formula & symmetry & system & method & remark & substitution energy E$_{sub}$ [eV] \\
\hline
tetragonal Au$_2$BiSr$_2$ & P4/mbm & Pt incorporated on the Au sublattice, 1 in every 12 substituted & PET-MAD-S 1.6 (machine-learned potential) & - & -0.1 \\
B4PAs2Sb & R3m & Ge substituting for B (next to 4 As), 1 in 16 & optB88-vdW & doubtful: it includes the strain energy of another functional's geometry & 2.2 \\
hexagonal tantalum(IV) selenide & P$\bar{6}$m2 & Pd incorporated on the Ta sublattice (site 1 of 3), 1 in every 16 substituted & optB88-vdW & doubtful: it includes the strain energy of another functional's geometry & 1.7 \\
CuAlTe2 & I-42d & Sn substituting for Te, 1 in 16 & PET-MAD-S 1.6 (machine-learned potential) & - & 2.3 \\
SrMn2Sb2 & P-3m1 & Si substituting for Sb, 1 in 12 & r2SCAN+rVV10 & doubtful: it includes the strain energy of another functional's geometry & 1.3 \\
tetragonal CN$_2$Ti$_6$ & P4$_2$/mnm & P incorporated on the N sublattice, 1 in every 8 substituted & HSE06 hybrid DFT & - & 2.9 \\
orthorhombic NiPTi & Pnma & Al incorporated on the Ni sublattice, 1 in every 8 substituted & r2SCAN+rVV10 & doubtful: it includes the strain energy of another functional's geometry & 1.5 \\
WCoGe & P31m & Sb substituting for Ge (9-fold site), 1 in 9 & HSE06 hybrid DFT & doubtful: the cell isn't fully relaxed & 0.8 \\
Pd3InSn2 & C2/m & Zn substituting for In, 1 in 6 & r2SCAN meta-GGA & - & 0.5 \\
cubic Ba$_2$CoO$_6$Pt & Fm$\bar{3}$m & Cd incorporated on the Co sublattice, 1 in every 4 substituted & DFT (PBEsol) & not the ground state & 0.9 \\
Sr3Cu2Zn2As4 & P-3m1 & Hg substituting for Cu, 1 in 6 & HSE06 hybrid DFT & - & 1.3 \\
Cu2MnSiSe4 & Pmn21 & Ga substituting for Si, 1 in 4 & r2SCAN meta-GGA & - & -0.4 \\
Cu3Au-type Pt$_3$Sn & - & Li incorporated on the Sn sublattice, 1 in every 8 substituted & HSE06 hybrid DFT & - & 0.4 \\
trigonal Al$_2$Ge$_2$La & P$\bar{3}$m1 & Cd incorporated on the Al sublattice, 1 in every 12 substituted & r2SCAN meta-GGA & - & 0.1 \\
rocksalt tin monotelluride & - & Ge incorporated on the Te sublattice, 1 in every 16 substituted & r2SCAN meta-GGA & doubtful & 1.7 \\
FrVN2 & Fd-3m & Ta substituting for V, 1 in 8 & DFT (PBEsol) & - & -0.4 \\